When oxygen vacancy (V_O) in the vicinity of the HfO2/GaAs(110) interface (a-HfO2, 4.2 Å from interface 1 = upper GaAs(110) surface in contact with HfO2, 4×Hf coordination) is calculated with hybrid DFT (HSE06) (remark: one site in one model), the total spin magnetic moment (q = -2) is 0.00 μB, the d(Hf–Hf), shortest across the vacancy in the -2 charge state is 3.07 Å and the max. Hirshfeld spin per atom (Hf, q = -2) is 0.13 μB.
When a surface O atom (bonded to 2 Hf, and to B of the adsorbate; 0.2 Å below the adsorbate-free surface's top heavy atom) beside intact adsorbed BCl3 on aminated monoclinic HfO2(001) with 3.8 × 10¹⁴ cm⁻² bridging NH2 and 3.8 × 10¹⁴ cm⁻² bridging OH (θ = 0.95 nm⁻²) is calculated with r2SCAN on r2SCAN+rVV10 geometries (remark: the surface is metastable, as it has a lower form), the net Bader charge of the oxygen atom in the ground state is -1.48 e and the Bader charge on O in the core-hole state, including the charge of the hole is -0.89 e.